Computed values

monoclinic Sc$_2$In$_2$P$_3$F$_3$ (C2, no. 5) by GW (G0W0 from PBE) → calculated E$_{gap}$ 1.20 eV
trigonal MgHg$_4$S$_5$ (magnesium mercury sulfide) (P3m1, no. 156), ordering with P3m1 symmetry, 20% of pairs unlike by optB88-vdW (remark: doubtful: it includes the strain energy of another functional's geometry) → heat of formation -0.62 eV per atom
monoclinic Zr$_2$FeSi$_2$ (zirconium iron silicide) (C2/m, no. 12) by PBEsol → calculated E$_{gap}$ 0.00 eV
Ga3Al5N7Sb (P3m1) by HSE06 → N(E) within ~0.4 eV of E$_F$ 0.048 states/eV per atom